{"formula": "orthorhombic BaGe5 (001)", "sg": "Imma, orthorhombic", "case": "top layer Ba, then 2 Ge", "xc": "DFT-r2SCAN", "electron work function [eV]": 2.0}
{"formula": "cubic Bi2Ru2O7 (110)", "sg": "Fd-3m, cubic", "case": "top layer BiRuO3, then 2 O", "xc": "DFT-r2SCAN", "electron work function [eV]": 3.8}
{"formula": "rhombohedral CaNbO3 (01-12)", "sg": "R3c, rhombohedral", "case": "top layer O, then Ca", "xc": "DFT-r2SCAN", "electron work function [eV]": 1.7}
{"formula": "BiSc6S3", "sg": "P21/m", "case": "(001) surface, ending in Bi over Sc", "xc": "DFT-r2SCAN", "electron work function [eV]": 3.5}
{"formula": "rhombohedral ScTiNi2Sn2 (0001)", "sg": "R3m, rhombohedral", "case": "top layer Sn, then Ni", "xc": "DFT-r2SCAN", "electron work function [eV]": 4.6}
{"formula": "Ca2Ni4ZnP3", "sg": "P-4m2", "case": "(001) surface, ending in half a plane of Ni over Ca", "xc": "DFT-r2SCAN", "electron work function [eV]": 3.5}
{"formula": "hexagonal NdCuSi (10-10)", "sg": "P63/mmc, hexagonal", "case": "top layer 2 Nd, then CuSi", "xc": "DFT-r2SCAN", "electron work function [eV]": 2.7}
{"formula": "triclinic Eu8In3 (010)", "sg": "P-1, triclinic", "case": "top layer Eu, then Eu2In", "xc": "DFT-r2SCAN", "electron work function [eV]": 2.6}
{"formula": "tetragonal CuHg2BSe4 (102)", "sg": "I-4, tetragonal", "case": "top layer half a plane of Se, then 2 Se", "xc": "DFT-r2SCAN", "electron work function [eV]": 5.5}
{"formula": "monoclinic HfTe3 (100)", "sg": "P21/m, monoclinic", "case": "top layer Te, then Hf", "xc": "r²SCAN+rVV10", "electron work function [eV]": 4.6}
{"formula": "tetragonal Sr5Sn3 (101)", "sg": "I4/mcm, tetragonal", "case": "top layer Sr, then Sn", "xc": "DFT-r2SCAN", "electron work function [eV]": 3.1}
{"formula": "C15 Laves phase BaPd2 (111)", "case": "top layer Ba, then 3 Pd", "xc": "DFT-r2SCAN", "electron work function [eV]": 1.8}
{"formula": "Ho3Co2Ge3", "sg": "Cmcm", "case": "(100) surface, ending in Ho3Co2Ge3 over Ho3Co2Ge3", "xc": "DFT-r2SCAN", "electron work function [eV]": 3.9}
{"formula": "tetragonal AuSn4 (001)", "sg": "I41/a, tetragonal", "case": "top layer Au, then 2 Sn", "xc": "DFT-r2SCAN", "electron work function [eV]": 4.2}
{"formula": "tetragonal CuIn2AsSe2 (103)", "sg": "I-4m2, tetragonal", "case": "top layer CuIn2, then Se", "xc": "r²SCAN+rVV10", "electron work function [eV]": 4.4}
{"formula": "WRu7", "sg": "P-6m2", "case": "(10-10) surface, ending in 2 Ru over WRu", "xc": "DFT-r2SCAN", "electron work function [eV]": 4.7}